| compound | case | functional | remark | ¹⁷O quadrupolar coupling constant C_Q [MHz] | quadrupolar asymmetry parameter ηQ |
|---|---|---|---|---|---|
| amorphous InGaZnO4 of low density (5.24 g/cm³) | O atom (bonded to 1 In and 2 Ga; 2.88 Å from the defect) at an O vacancy holding one H (charge +1; as H on metal; the missing O was bonded to 1 In, 1 Ga and 1 Zn; nearest metals In at 2.1 Å, Zn at 2.4 Å, Ga at 3.3 Å, In at 3.5 Å and Zn at 3.7 Å) | r2SCAN | such values missed their lab check; a learned potential made the glass; includes a lasting rearrangement of the glass | 5.14 | 0.35 |